DFT results

Compound; Case; Method; Intrinsic atomic orbital charge summed over the explicit outer waters [e]
aqueous [Zn(H3SiO4)2(H2O)3]; "trigonal bipyramidal, singlet, ligand bound by 2 O, protonated at O ×6; ligand, in any protonation state: silicate"; ωB97M-V/SMD//B3LYP-D4 with 12 explicit outer waters; 0.20
aqueous [CoF2(H2O)4]; octahedral, quartet; ωB97M-V/SMD//B3LYP-D4 with 12 explicit outer waters; -0.02
aqueous [Ta(H2PO2)(OH)4(H2O)]; "octahedral, singlet, ligand bound by 1 O; ligand, in any protonation state: hypophosphite"; ωB97M-V/SMD//B3LYP-D4 with 12 explicit outer waters; 0.08
[In(H₃SiO₄)(H₂O)₅]²⁺ complex in water; "octahedral, singlet, ligand bound by 1 O, protonated at O ×3; ligand, in any protonation state: silicate"; ωB97M-V/SMD//B3LYP-D4 with 12 explicit outer waters; 0.80